## NiTaP$_2$ in No. 194
PBEsol results
phonon-limited resistivity at 300 K: 15 μΩ cm